Simulation summary

Crystal  Symmetry  Case  Functional  EA [eV]
calcium metagermanate perovskite  #62  (001) surface, 10.5 Å thick  HSE06  4.01
monoclinic SrAg2Te2 (strontium silver telluride)  #15  (110) surface, 9.7 Å thick  r²SCAN  3.31
FrTl2Cl3  I4/mmm  (100) surface, 9.4 Å film  N12-SX  1.50
rhombohedral Mg1 Pb3 S2 Se2  #166  (10-10) surface, 3.6 Å thick  r²SCAN  4.08
SnGe4S2Se3  R3m  (11-20) surface, 3.9 Å film  GGA-PBEsol  3.89
AcAt3  P63/m  (0001) surface, 4.9 Å film  sX-LDA  3.46
Y2ScN3  Immm  (010) surface, 9.5 Å film  r²SCAN  2.72
rhombohedral ordered In0.25Al0.75P0.5Sb0.5  #160  (11-20) surface, 6.3 Å thick  N12-SX  4.64